| formula | symmetry | case | functional | remark | result | observed |
|---|---|---|---|---|---|---|
| B20 PtAl | P2_13 | Ga_{Pt} defect, 1 of 16 replaced | hybrid DFT (HSE06) | - | mean density of states in a window of roughly ±0.4 eV centred on E_F 0.157 states/eV per atom | - |
| HfIrPtNi | Pmmm | - | DFT-PBEsol | - | mean density of states in a window of roughly ±0.4 eV centred on E_F 0.669 states/eV per atom; spin polarization ratio near the Fermi energy -0.50 %; maximum spin magnetic moment on a single atom 0.013 μ_B | - |
| KCuC2 | P4_2/mmc | neutral V_{C} defect, cell size N_atoms = 32 | DFT (r2SCAN) | - | total spin moment m_s of the cell 2 μ_B; maximum spin magnetic moment on a single atom 0.727 μ_B | - |
| Hf4NiSi | I422 | Au substituting for Ni, 1 in 4 | DFT-PBEsol | - | energy of substitution 0.08 eV | - |
| La2WO6 | P21/c | - | hybrid DFT (HSE06) | - | cell parameter a 5.640 Å; unit-cell parameter b 6.103 Å; cell parameter along the c axis 9.487 Å | - |
| Hf3Se2 | - | neutral V_{Hf} defect (10-fold site) in a sheet, cell size N_atoms = 20 | N12 | - | work function Φ 3.89 eV | - |
| CaF2-type PtAl2(311) slab | - | t_film = 3.6 Å | BEEF-vdW | - | work function Φ 4.42 eV | - |
| V2AgO6 | P-1 | neutral vanadium-on-Ag antisite, cell size N_atoms = 36 | DFT-PBEsol | - | total spin moment m_s of the cell 0.000 μ_B; maximum spin magnetic moment on a single atom 0.000 μ_B | - |
| BaSn2Te3 | C2/c | - | TPSS | doubtful: it includes the strain energy of another functional's geometry | formation energy -0.80 eV per atom | - |
| ZrTeS4 | - | neutral Te-on-Zr antisite in a sheet, 36-atom cell | r2SCAN+D3(BJ) | - | IP 6.25 eV | - |
| Ga7AlP6As2 | Cmm2 | Te_{As} defect, 1 of 4 replaced | r2SCAN+rVV10 | - | energy of substitution 1.53 eV | - |
| CaMg5Ag2(100) slab | Immm | t_film = 7.2 Å | DFT-PBEsol | - | surface energy per unit area 0.80 J/m² | - |
| TiTaCo2Al4 | P4mm | Hf_{Ta} defect, 1 of 4 replaced | vdW-DF-cx | - | mean density of states in a window of roughly ±0.4 eV centred on E_F 0.709 states/eV per atom | - |
| Sc4CS3 | I4/mmm | (100) surface, 7.6 Å film | HISS | - | mean density of states in a window of roughly ±0.2 eV centred on E_F 0.270 states/eV per atom | - |
| Y2NiGe3 | P6/mmm | neutral Ge vacancy, 24-atom cell, from the pure elements | SevenNet-l3i5 (machine-learned potential) | - | ΔE_f 1.15 eV | - |
| Tl5Br4I(100) slab | C2/m | t_film = 13.5 Å | hybrid DFT (HSE06) | - | IP 5.92 eV | - |
| Mn3Ge(10-11) slab | P6_3/mmc | t_film = 9.0 Å | DFT (r2SCAN) | - | calculated E_g 0.00 eV | bulk Mn3Ge (phase not stated): band gap 0 eV (a metal, no gap) |
| RuPtNi2Al2 | P4mm | neutral Ru vacancy, 24-atom cell | AM05 | - | mean density of states in a window of roughly ±0.4 eV centred on E_F 0.790 states/eV per atom | - |
| CdHgZnSe3 | Cm | - | DFT (r2SCAN) | - | hole effective mass (harmonic mean over directions) 0.161 m_e | - |
| Hg2Zn3Se3Te2 | Cm | - | hybrid DFT (HSE06) | - | formation energy -0.55 eV per atom | - |
| Cr3Pd2(110) slab | I4/mmm | t_film = 5.9 Å | DFT (r2SCAN) | doubtful | surface energy per unit area 1.11 J/m² | - |
| Sr2Mg6Sn3 | P31m | neutral Mg_{Sn} defect, cell size N_atoms = 33 | DFT (r2SCAN) | - | average outward breathing displacement of the defect's nearest neighbours 0.032 Å; maximum host-atom displacement Δr_max 0.171 Å | - |
| CdHgZn2Te4 | P-4m2 | - | r2SCAN+D3(BJ)-ATM | - | formation energy -0.44 eV per atom | - |
| Pb6SnSe4Te3 | Cm | neutral Pb vacancy (site 1 of 6), 42-atom cell, from the pure elements | DFT (LDA) | - | ΔE_f 1.79 eV | - |